Simulation summary

1. strontium nitride fluoride (R-3m, no. 166), at 300 kelvin: DFT (r2SCAN) median mean free path Λ of thermal energy carriers 5.8 nm, median group velocity of heat-carrying phonons 2.6 km/s, median τ of heat-carrying phonons 2.3 ps
2. cubic silicon diarsenide, p-type conduction: HSE06 with spin–orbit coupling (S²σ/τ)_max at T = 300 K 0.76 ×10¹⁰ W/(m K² s), (S²σ/τ)_max at T = 600 K 2.2 ×10¹⁰ W/(m K² s), (S²σ/τ)_max at T = 900 K 3.2 ×10¹⁰ W/(m K² s)
3. SnSbF5 (Cc): DFT (r2SCAN) static εr 23.9
4. TmAgS2 (I41md, no. 109): DFT (r2SCAN) (remark: without LO-TO splitting) highest optical phonon frequency at Γ 296 cm⁻¹